{"formula": "Ba6 O18 Pt1 Ti5", "sg": "P3m1, no. 156", "xc": "r2SCAN", "Pugh's ductility index (B/G)": 1.78, "longitudinal sound velocity [km/s]": 5.97, "transverse wave speed cT [km/s]": 3.38, "mean sound speed [km/s]": 3.76, "Debye temperature [K]": 472, "theoretical minimum κL [W/mK]": 1.3}
{"formula": "Ba2 O7 Si2 Zn1", "sg": "C2/c, no. 15", "xc": "r2SCAN", "Pugh's ductility index (B/G)": 2.33, "longitudinal sound velocity [km/s]": 5.31, "transverse wave speed cT [km/s]": 2.77, "mean sound speed [km/s]": 3.10, "Debye temperature [K]": 376, "theoretical minimum κL [W/mK]": 1.0}